Simulation summary

Task: estimate the RPBE//rev-vdW-DF2 result for CHCCCHCHO* + O* → CHCCCHCO* + OH* on Rh(100).
Answer: barrier height from the separately adsorbed reactants 1.28 eV

Task: estimate the optB88-vdW//rev-vdW-DF2 result for the reaction of adsorbed WCl<sub>5</sub> with adsorbed AlH<sub>3</sub>Cl to form adsorbed WHCl<sub>5</sub> and AlH<sub>2</sub>Cl on W(110) (remark: the same calculation in rev-vdW-DF2 missed its lab check; the path's real top is probably higher; only an estimate, as no saddle converged; the top lies below the separated reactants or products).
Answer: barrier height from the separately adsorbed reactants 0.82 eV

Q: What does RPBE//rev-vdW-DF2 give for the reaction RuCl4* + AlH2* → AlH2Cl* + RuCl3* on Al/Ru-terminated RuAl(110) (remark: further bonds break past the saddle)?
A: The barrier height from the separately adsorbed reactants is 1.02 eV.

Task: estimate the rev-vdW-DF2 result for the reaction Cu(dmap)* + H* → Cu* + Hdmap* on Al/Cu-terminated θ-CuAl2(101) (Hdmap: 1-dimethylamino-2-propanol, dmap: 1-dimethylamino-2-propoxide) (remark: this method missed its lab check; the surface itself rearranges; only an estimate, as no saddle converged).
Answer: barrier height from the separately adsorbed reactants 1.47 eV

Q: What does RPBE//rev-vdW-DF2 give for the reaction of adsorbed HI with adsorbed Cl to give adsorbed HCl and adsorbed I on Ru(0001) pre-covered with 5.9 Cl atoms per nm² (1.02 nm² cell) (remark: the barrier may be too low, as DFT didn't follow the whole path; DFT didn't follow the whole path)?
A: The barrier height from the separately adsorbed reactants is 0.77 eV and the E<sub>TS</sub> − E(separately adsorbed products) is 1.31 eV.

Q: What does optB88-vdW//rev-vdW-DF2 give for the reaction HCOOH* + F* → HCOO* + HF* on Mo(321) precovered with 10.8 F per nm² (1.11 nm² cell) (remark: the same calculation in rev-vdW-DF2 missed its lab check on clean surfaces' barriers)?
A: The barrier height from the separately adsorbed reactants is 0.85 eV and the E<sub>TS</sub> − E(separately adsorbed products) is 0.68 eV.

Task: estimate the RPBE//rev-vdW-DF2 result for the reaction Ir(EtCp)* + H* → Ir* + EtCpH* on Ir(100) (EtCpH: 1-ethylcyclopentadiene) (remark: only an estimate, as no saddle converged).
Answer: barrier height from the separately adsorbed reactants 3.22 eV

Q: What does RPBE//rev-vdW-DF2 give for Ni(N,N,N',N'-tetramethylethylenediamine)Cl2* + AlCl2* → Ni(N,N,N',N'-tetramethylethylenediamine)Cl* + AlCl3* on Al-terminated Ni2Al3(10-11) (tmeda: tetramethylethylenediamine)?
A: The barrier height from the separately adsorbed reactants is 0.43 eV.

Task: estimate the rev-vdW-DF2 result for the reaction ZrCp2Cl* + Al(CH3)3Cl* → Zr(CH3)Cp2Cl* + Al(CH3)2Cl* on Al-terminated D023-ZrAl3(110) (remark: this method missed its lab check; a lower minimum lies just before the saddle; only an estimate, as no saddle converged).
Answer: barrier height from the separately adsorbed reactants 1.14 eV

Q: What does RPBE//rev-vdW-DF2 give for the reaction NiCp(NO)* + H* → Ni(NO)* + CpH* on Ni/Si-terminated NiSi(111) precovered with 2.6 H per nm² (1.16 nm² cell) (remark: the layer rearranges into a higher form than its reference, and a lower one may exist; a lower path, on which other bonds change too, may exist; only an estimate, as no saddle converged; further bonds break past the saddle)?
A: The barrier height from the separately adsorbed reactants is 2.27 eV.

Q: What does RPBE//rev-vdW-DF2 give for CHCHCCHCH<sub>2</sub>CHC* + O* → CCHCH<sub>2</sub>CHCCHC* + OH* on Pt(111)?
A: The barrier height from the separately adsorbed reactants is 1.61 eV.

Q: What does RPBE//rev-vdW-DF2 give for Ti(CH<sub>3</sub>)* + H* → Ti* + CH<sub>4</sub>* on Ti<sub>5</sub>Si<sub>3</sub>(0001) (mixed Si/Ti termination) (remark: the program warned about an electronic state; the saddle is only one stage's, and another may be higher; DFT didn't follow the whole path)?
A: The barrier height from the separately adsorbed reactants is 1.48 eV.

Task: estimate the rev-vdW-DF2 result for the reaction HfBr4* + Si* → HfBr3* + SiBr* on Si-terminated HfSi(210) (axes b < c < a) (remark: this method missed its lab check).
Answer: barrier height from the separately adsorbed reactants 1.30 eV

Task: estimate the r2SCAN+rVV10//rev-vdW-DF2 result for the step in which adsorbed Ti(CH3)Cl3 and adsorbed AlCl3 react to give adsorbed Ti(CH3)Cl2 and adsorbed AlCl4 on Al-terminated Al3Ti(110) (remark: the same calculation in rev-vdW-DF2 missed its lab check; further bonds break past the saddle).
Answer: barrier height from the separately adsorbed reactants 0.92 eV

Q: What does optB88-vdW//rev-vdW-DF2 give for the reaction W(CH<sub>3</sub>)<sub>6</sub>(a) + H(a) → W(CH<sub>3</sub>)<sub>5</sub>(a) + CH<sub>4</sub>(a) on Si-terminated (112) tetragonal WSi<sub>2</sub> precovered to 7.2 H per nm² (1.24 nm² cell) (remark: the same calculation in rev-vdW-DF2 missed its lab check on clean surfaces' barriers; the layer rearranges into a higher form than its reference, and a lower one may exist)?
A: The barrier height from the separately adsorbed reactants is 0.54 eV.

Task: estimate the rev-vdW-DF2 result for the reaction Si<sub>2</sub>H<sub>6</sub>(a) + F(a) → SiH<sub>3</sub>SiH<sub>2</sub>(a) + HF(a) on Si-terminated (112) tetragonal MoSi<sub>2</sub> precovered to 14.5 F per nm² (1.24 nm² cell) (remark: this method missed its lab check on clean surfaces' barriers; the surface itself rearranges; the layer rearranges into a lower form than its reference; the layer has a lower arrangement that the search missed; the barrier may be too high, as the path starts above the reactants' lowest state; the layer rearranges into a higher form than its reference, and a lower one may exist; may include a further rebuilding of the surface).
Answer: barrier height from the separately adsorbed reactants 2.80 eV

Q: What does RPBE//rev-vdW-DF2 give for the reaction Si3H8* + F* → SiH3SiH2SiH2* + HF* on Ru/Si-terminated CsCl-type RuSi(110) precovered with 12.3 F per nm² (0.97 nm² cell) (remark: the surface itself rearranges; the layer rearranges into a lower form than its reference; an adsorbed state may be short-lived; it may split as it lands; the layer has a lower arrangement that the search missed; the barrier may be too high, as the path starts above the reactants' lowest state; may include a further rebuilding of the surface)?
A: The barrier height from the separately adsorbed reactants is 2.74 eV.

Q: What does optB88-vdW//rev-vdW-DF2 give for the reaction Hf(CH3O)(MeCp)2(CH3)(NH)* + H* → Hf(CH3O)(MeCp)2(NH)* + CH4* on Hf/N-terminated HfN(100) (remark: the same calculation in rev-vdW-DF2 missed its lab check; a much lower path may exist)?
A: The barrier height from the separately adsorbed reactants is 2.43 eV.

Q: What does RPBE//rev-vdW-DF2 give for the reaction NH3* + I* → NH2* + HI* on Si-terminated Mo5Si3(110)?
A: The barrier height from the separately adsorbed reactants is 1.97 eV.

Task: estimate the RPBE//rev-vdW-DF2 result for the reaction H2* + Cl* → HCl* + H* on Al/Ir-terminated IrAl(110) precovered with 7.8 Cl per nm² (1.02 nm² cell) (remark: the layer rearranges into a higher form than its reference, and a lower one may exist).
Answer: barrier height from the separately adsorbed reactants 1.24 eV and E<sub>TS</sub> − E(separately adsorbed products) 2.20 eV

Task: estimate the r2SCAN+rVV10//rev-vdW-DF2 result for the reaction ScBr3* + Al* → ScBr2* + AlBr* on Al/Sc-terminated Al3Sc(111) precovered with 16.4 Al per nm² (1.16 nm² cell) (remark: the same calculation in rev-vdW-DF2 missed its lab check on clean surfaces' barriers; the surface itself rearranges; the layer rearranges into a lower form than its reference; an adsorbed state may be short-lived).
Answer: barrier height from the separately adsorbed reactants 0.71 eV

Q: What does rev-vdW-DF2 give for Ni(CH<sub>3</sub>)Cl* + H* → NiCl* + CH<sub>4</sub>* on Ni(111) (remark: this method missed its lab check; the saddle is only one stage's, and another may be higher; DFT didn't follow the whole path)?
A: The barrier height from the separately adsorbed reactants is 0.58 eV.

Task: estimate the RPBE//rev-vdW-DF2 result for Al(CH<sub>3</sub>)<sub>2</sub>ClI* + Cu* → Al(CH<sub>3</sub>)ClI* + Cu(CH<sub>3</sub>)* on η2-CuAl(001) (axes b < c < a) with mixed Al/Cu termination.
Answer: barrier height from the separately adsorbed reactants 1.24 eV

Q: What does optB88-vdW//rev-vdW-DF2 give for the reaction ScCp2* + H* → Sc(Cp)* + CpH* on Sc/Si-terminated ScSi(010) (axes c < a < b) (remark: the same calculation in rev-vdW-DF2 missed its lab check; the path's real top is probably higher; only an estimate, as no saddle converged)?
A: The barrier height from the separately adsorbed reactants is 2.48 eV.

Task: estimate the optB88-vdW//rev-vdW-DF2 result for Co(TMEDA)Cl<sub>2</sub>* + SiI<sub>3</sub>* → Co(TMEDA)Cl* + SiClI<sub>3</sub>* on Si-terminated CoSi<sub>2</sub>(111) (tmeda: tetramethylethylenediamine) (remark: the same calculation in rev-vdW-DF2 missed its lab check; close to its periodic image, so may depend on the cell's size; the path may rise further; the barrier may be far too high, as the path may not begin at the reactant's lowest pose; only an estimate, as no saddle converged).
Answer: barrier height from the separately adsorbed reactants 1.67 eV

Q: What does optB88-vdW//rev-vdW-DF2 give for the reaction of adsorbed Al(C<sub>2</sub>H<sub>5</sub>) with adsorbed H to form adsorbed Al and adsorbed C<sub>2</sub>H<sub>6</sub> on Al-terminated NiAl(100) (remark: the same calculation in rev-vdW-DF2 missed its lab check)?
A: The barrier height from the separately adsorbed reactants is 1.89 eV.

Task: estimate the rev-vdW-DF2 result for the reaction TiF4* + SiI3* → TiF3* + SiFI3* on Si-terminated C49-TiSi2(021) (axes a < c < b) (remark: this method missed its lab check; the surface itself rearranges; an adsorbate has partly split; further bonds break past the saddle).
Answer: barrier height from the separately adsorbed reactants 0.60 eV

Task: estimate the optB88-vdW//rev-vdW-DF2 result for the reaction Si2H6* + F* → SiH3SiH2* + HF* on Si-terminated MnP-type RhSi(011) (axes b < a < c) precovered with 10.1 F per nm² (1.58 nm² cell) (remark: the same calculation in rev-vdW-DF2 missed its lab check on clean surfaces' barriers; the surface itself rearranges; an adsorbed state may be short-lived; the layer has a lower arrangement that the search missed; the barrier may be too high, as the path starts above the reactants' lowest state; the layer rearranges into a lower form than its reference; may include a further rebuilding of the surface; a lower path, on which other bonds change too, may exist).
Answer: barrier height from the separately adsorbed reactants 3.01 eV

Task: estimate the optB88-vdW//rev-vdW-DF2 result for the reaction ZrF* + H* → Zr* + HF* on Si-terminated ZrSi2(021) (axes c < a < b) (remark: the same calculation in rev-vdW-DF2 missed its lab check; the saddle is only one stage's, and another may be higher; DFT didn't follow the whole path).
Answer: barrier height from the separately adsorbed reactants 2.66 eV

Q: What does RPBE//rev-vdW-DF2 give for RhH(PF<sub>3</sub>)<sub>2</sub>* + H* → Rh(PF<sub>3</sub>)<sub>2</sub>* + H<sub>2</sub>* on RhAl(110) (Al/Rh termination) (remark: only an estimate, as no saddle converged)?
A: The barrier height from the separately adsorbed reactants is 0.30 eV.

Q: What does optB88-vdW//rev-vdW-DF2 give for the ε-TaN(10-11) surface reaction Ta(CH<sub>3</sub>O)<sub>4</sub>(NH)(ad) + H(ad) → Ta(CH<sub>3</sub>O)<sub>3</sub>(NH)(ad) + CH<sub>3</sub>OH(ad) (N termination) (remark: the same calculation in rev-vdW-DF2 missed its lab check; only an estimate, as no saddle converged)?
A: The barrier height from the separately adsorbed reactants is 1.29 eV.